DFT results

When W4B [Cmcm] is calculated with r2SCAN, the formation energy is 0.0 eV per atom.
We ran r2SCAN on Ca10Ni29H34 [P4/mmm] and found that its formation energy is -0.3 eV per atom.
We ran r2SCAN on GaAg2BO4 [P4_2/mcm] and found that its formation energy is -1.4 eV per atom.
We ran r2SCAN on TaLiO3 [Pnma] and found that its formation energy is -2.8 eV per atom. When TaLiO3 (hexagonal, R3c) is measured, the formation enthalpy is -1419.2 kJ/mol (298 K).
We ran r2SCAN on NbCuO4 [P2/c] and found that its formation energy is -1.9 eV per atom.
We ran r2SCAN+rVV10 on TiPdS2 [Pnma] and found that its formation energy is -1.1 eV per atom.
When Cu5YO4 [P2/c] is calculated with r2SCAN+rVV10, the formation energy is -1.3 eV per atom.
We ran r2SCAN on SnFe2Sc [I4/mmm] and found that its formation energy is 0.0 eV per atom.
We ran r2SCAN+U+rVV10 on Co2B6O12F3N [R3] and found that its formation energy is -2.2 eV per atom.
We ran r2SCAN on AuNi2Fe [P4/nmm] and found that its formation energy is 0.0 eV per atom.
We ran r2SCAN on SnTc3 [Pmmn] (nonmagnetic calculation) and found that its formation energy is 0.1 eV per atom.
When Pd6FeTi [P6_3/mmc] is calculated with r2SCAN, the formation energy is -0.4 eV per atom.
When Mn4CsAsS3 [Cmcm] is calculated with HSE06, the formation energy is -1.0 eV per atom.
We ran r2SCAN+U+rVV10 on Bi2CoSnO6 [R3] and found that its formation energy is -1.5 eV per atom.
We ran r2SCAN+rVV10 on NbInF8 [I4/m] and found that its formation energy is -3.0 eV per atom.
We ran r2SCAN+U on Zn3FeO4 [C222] and found that its formation energy is -1.3 eV per atom.
We ran r2SCAN+rVV10 on SnHgCs2O4 [I-4] and found that its formation energy is -1.4 eV per atom.
We ran r2SCAN on Ag4Ba2O3 [Immm] and found that its formation energy is -1.2 eV per atom.
When RuGaO4 [P2_1/c] is calculated with r2SCAN+rVV10, the formation energy is -1.5 eV per atom.
We ran r2SCAN on Ni2La5As [I4/mcm] and found that its formation energy is -0.5 eV per atom.
When W2Cr3O10 [P4_2nm] is calculated with r2SCAN+U, the formation energy is -2.3 eV per atom.
We ran r2SCAN on NiCdMg3Ca2S7 [Pc] and found that its formation energy is -1.5 eV per atom.
We ran r2SCAN on Ta3N4 [I-43d] and found that its formation energy is -0.9 eV per atom.
When LiAlS2 [Pna21] is calculated with r2SCAN, the formation energy is -1.5 eV per atom.
When ScSrO [Cmcm] is calculated with r2SCAN, the formation energy is -1.9 eV per atom.
We ran r2SCAN on MoZrO4 [P2_1/c] and found that its formation energy is -2.8 eV per atom.
When Zr2Sb2O7 [C2/c] is calculated with r2SCAN, the formation energy is -2.6 eV per atom.
When OsFeMn2 [P4/mmm] is calculated with r2SCAN, the formation energy is 0.0 eV per atom.
When Co4Si3 [R3c] is calculated with r2SCAN, the formation energy is -0.2 eV per atom.
When W3SiN5 [P-62m] is calculated with r2SCAN, the formation energy is -0.5 eV per atom.
When Li4Hg2O3 [C2/m] is calculated with r2SCAN, the formation energy is -1.4 eV per atom.
We ran r2SCAN+rVV10 on Pd3Cu2Te4 [P-3m1] and found that its formation energy is -0.3 eV per atom.